Simulation summary

Within r²SCAN, GaInZnMg₂ (P2₁/m) is found to have an unscreened free-carrier plasma energy ħω_p of 5.42 eV, a lowest of the three principal unscreened plasma energies of 4.64 eV, an energy of the lowest plasmon mode of 12.12 eV, a −Re(ε)/Im(ε) at a wavelength of 633 nm of 0.67, a solar absorptivity of the opaque material of 26 % and a VLT (10 nm film) of 13 %.